Computed values

ThCd2 (No. 191) by DFT-r2SCAN -> energy of formation -0.2 eV/atom
BaZr(BO3)2 (R-3) by PBEsol, Reuss's bound at 300 K -> Reuss bulk modulus at 300 K by PBEsol 81 GPa
Bi2TeO6 (No. 14) by r²SCAN, of the electrons alone, at long wavelengths -> birefringence 0.096, refractive index 2.333
layered LiRhO2 (No. 166), temperature: 300, grain: 20 by Boltzmann equation in r²SCAN -> mean lattice thermal conductivity at 300 K by the Boltzmann equation in r2SCAN 6.52 W/(m K), lattice thermal conductivity in its worst direction at 300 K by the Boltzmann equation in r2SCAN 2.83 W/(m K), ratio of the best direction's lattice thermal conductivity to the worst's at 300 K by the Boltzmann equation in r2SCAN 2.96, mean width of the phonons, as a share of their frequency, at 300 K by the Boltzmann equation in r2SCAN 6.1 %, share of the lattice thermal conductivity that is tunnelling between modes at 300 K by the Boltzmann equation in r2SCAN 5 %, lattice thermal conductivity in r2SCAN at 300 K in grains of 20 nm 4.3 W/(m K)
Hf3ReRu2Si3 (No. 38) by r²SCAN+rVV10 -> highest plasma frequency of any direction 5.17 eV, difference between the highest and the lowest plasma frequency 3.43 eV
Ca2PdBr6 (No. 12) by r²SCAN+rVV10 -> density 4.13 g/cm³, energy above competing phases 137 meV/atom, cohesive energy 3.50 eV/atom
ThZr2B6 (No. 191) by phonons alone in r²SCAN, at 300 K -> mean free path of electrons at 300 K in r2SCAN 41.3 nm
BaNi2Si (No. 194) by DFT-r2SCAN -> energy of formation -0.4 eV/atom
Au2BrF (No. 35) by DFT-HSE06 -> calculated least direct gap 1.86 eV
La3Cu4P4O2 (No. 139) by DFT-r2SCAN -> bulk modulus 96 GPa
RbSrVO4 (No. 63) by DFT-r2SCAN -> energy of formation -2.8 eV/atom
B2O3 (No. 43) by DFT-r2SCAN (remark: without LO-TO splitting) -> top optical phonon 1530 cm-1